AM05 predicts that the Sr-Ca-Pt compound SrCa3Pt (Pm-3m) has a formation energy of -0.38 eV/atom.
r2SCAN gives the Hf-Ta-Rh-Zn compound HfTa2Rh3Zn6 (Cmm2) a formation energy of -0.33 eV/atom.
SOGGA gives MnFe5Ni6 (P4/mmm) (remark: doubtful: it includes the strain energy of another functional's geometry) a formation energy of -0.03 eV/atom.
r2SCAN predicts that AgF6GeTl (P312) has a formation energy of -2.23 eV/atom.